{"compound": "InSbO3", "space_group": "R-3", "method": "r2SCAN+rVV10", "in-plane (ab) hole effective mass [m_e]": 2.1, "mh* along c [m_e]": 4.8}
{"compound": "Bi(TeO3)F", "space_group": "P21/m", "method": "r2SCAN meta-GGA", "hole mass along the b-axis [m_e]": 0.85, "hole mass along the a-axis [m_e]": 1.8, "effective mass of holes along c* [m_e]": 12}